When the recoil ejection of Cl from the surface of aminated monoclinic HfO2(001), with 3.8 bridging NH2 and 3.8 bridging OH per nm², then modified (added HCl: 5.7 per nm²) (kick along the outward normal to the Cl atom, which has no covalent bonds to the surface and lies 0.08 Å below the highest atom, 1.06 nm² cell at 0 K, one trajectory after a recoil of 1.248 eV, the departing fragment being the kicked atoms with any ligands that hung on them, less any that have broken away) is calculated with r2SCAN molecular dynamics (remark: may be off, as the trajectory didn't conserve energy well), the restoring force acting on the outgoing fragment, t = 20.8 fs is 0.54 eV/Å, the restoring force acting on the outgoing fragment, t = 41.8 fs is 0.70 eV/Å, the restoring force acting on the outgoing fragment, t = 70.3 fs is 0.62 eV/Å, the restoring force acting on the outgoing fragment, t = 104.8 fs is -0.40 eV/Å, the restoring force acting on the outgoing fragment, t = 136.3 fs is 0.82 eV/Å and the restoring force acting on the outgoing fragment, t = 179.8 fs is 0.11 eV/Å.